Compound, Space group, Case, Method, Remark, Surface energy per unit area [J m⁻²]
GeAs (germanium arsenide), C2/m, (0 0 1) facet, r2SCAN, -, 0.04
Mg2Pd4InSn, R-3m, (01-18) surface, r2SCAN, -, 1.06
orthorhombic praseodymium gallate, -, (0 1 2) facet, r2SCAN, -, 1.42
Sc2HfTaOs4, R-3m, (10-10) facet, r2SCAN, -, 3.04
Sb4OS3Br4, P1, (2 0 1) facet, r2SCAN, -, 0.08
Re3MnGa2Al2Si4, P4mm, "(112) surface, no spin", r2SCAN, may be polar, 2.34
Tl6HgTcP8O16F16, C2/m, (2 0 -1) facet, r²SCAN+rVV10, -, 0.29
Zn9C8H12Cl18, C2, (1 0 2) facet, r2SCAN, -, 0.20
Th2Rh12As7, P-3, (21-31) facet, r2SCAN, -, 1.35
RbLiCuAlSnS5, P222_1, (1 1 0) facet, r2SCAN, perhaps lowered by a distortion, 0.55
hexagonal lanthanum oxide, -, (11-22) facet, r²SCAN+rVV10, -, 1.21
Fe4As5Te3, P1, (001) surface, r2SCAN, -, 0.78